Simulation summary

## AgHg2InSe4 [Cm]
r2SCAN results
highest zone-centre vibration of the computed cell: 212.0 cm⁻¹

## Sr2BiBr [R-3m]
r2SCAN results
highest zone-centre vibration of the computed cell: 133.0 cm⁻¹

## LiCu2VSeS3 [Cm]
r2SCAN results
highest zone-centre vibration of the computed cell: 473.5 cm⁻¹
energy of mixing from LiCu2VSe4 and LiCu2VS4 in the P-42m structure: -1.931 meV/atom

## In3GaAs3P [Pmm2]
HSE06 results
highest zone-centre vibration of the computed cell: 323.6 cm⁻¹
energy of mixing from In3GaP4 and In3GaAs4 in the Pmm2 structure: 7.866 meV/atom

## Sn2S3Te [C2/m]
rVV10 results
highest zone-centre vibration of the computed cell: 278.2 cm⁻¹

## BaSrPb2Sb2O [Imm2]
SevenNet-0 (machine-learned potential) results
highest zone-centre vibration of the computed cell: 257.8 cm⁻¹

## copper(I) selenide [Pn-3m]
PBEsol results
highest zone-centre vibration of the computed cell: 345.5 cm⁻¹

## Na4Se3S [P3m1]
HSE06 results
highest zone-centre vibration of the computed cell: 368.0 cm⁻¹
energy of mixing from NaSe and NaS in the P63/mmc structure: 6.720 meV/atom

## BeHF [I212121]
PBEsol results
highest zone-centre vibration of the computed cell: 2023 cm⁻¹
energy of mixing from BeH2 and BeF2 in the I-42d structure: 59.08 meV/atom

## Mg3ZrTi2N6 [C2/m]
HSE06 results
highest zone-centre vibration of the computed cell: 709.7 cm⁻¹
energy of mixing from MgTiN2 and MgZrN2 in the R-3m structure: 24.65 meV/atom

## Ti3MoCo2 [P4/mmm]
SevenNet-0 (machine-learned potential) results
highest zone-centre vibration of the computed cell: 221.5 cm⁻¹

## CuGaSeTe [I2_12_12_1]
HSEsol+SOC results
highest zone-centre vibration of the computed cell: 233.8 cm⁻¹

## CuAgCdSnSTe3 [P1]
PBEsol results
highest zone-centre vibration of the computed cell: 295.4 cm⁻¹
energy of mixing from Ag2CdSnSTe3 and Cu2CdSnSTe3 in the Cm structure: -2.641 meV/atom

## HfZrCo2Cd [C2]
PET-OMat-S (machine-learned potential) results
highest zone-centre vibration of the computed cell: 252.6 cm⁻¹

## TlO3Br [R3m]
PBEsol results
highest zone-centre vibration of the computed cell: 781.1 cm⁻¹

## Mg3NiO4 [Pm-3m], +3% uniaxial strain along [110], other dimensions held
PBEsol results
highest zone-centre vibration of the computed cell: 536.2 cm⁻¹
largest spin moment on one atom: 1.298 μB
energy relative to the unstrained cell: 8.044 meV/atom
uniaxial stress, positive in tension: 9.109 GPa

## KMgCdInSe2S2 [C2]
r2SCAN results
highest zone-centre vibration of the computed cell: 323.6 cm⁻¹
energy of mixing from KCd2InSe2S2 and KMg2InSe2S2 in the Fmm2 structure: 0.527 meV/atom

## RhPI2 [P3m1]
MACE-MPA-0+D3(BJ) (machine-learned potential) results
highest zone-centre vibration of the computed cell: 339.3 cm⁻¹

## MgCd5S6 [Cm]
r2SCAN results
highest zone-centre vibration of the computed cell: 336.2 cm⁻¹
energy of mixing from CdS and MgS in the F-43m structure: 0.459 meV/atom

## Ag2CoSnS4 [I-42m], +0.8% biaxial strain in the (100) plane
SevenNet-l3i5 (machine-learned potential) results
highest zone-centre vibration of the computed cell: 282.0 cm⁻¹
energy relative to the unstrained cell: 0.345 meV/atom
mean in-plane stress, positive in tension: 0.305 GPa

## Lu6WO12 [R-3]
PBEsol results
highest zone-centre vibration of the computed cell: 789.6 cm⁻¹

## Ta2NbSn3Se6 [P-62m]
HSE06 results
highest zone-centre vibration of the computed cell: 312.1 cm⁻¹

## Sb3PS2Se4 [Cm]
rVV10 results
highest zone-centre vibration of the computed cell: 385.2 cm⁻¹

## La6N2O2SeS3 [Cm]
PBEsol results
highest zone-centre vibration of the computed cell: 526.1 cm⁻¹
energy of mixing from La3NOS2 and La3NOSe2 in the C2/m structure: 9.067 meV/atom